B2IrTi2 [P4/mbm, tetragonal] by r²SCAN -> K_0 261 GPa
BaLaLiS3 [Pnma, orthorhombic] by r²SCAN -> valence-band separation E_v1 − E_v2 0.00 eV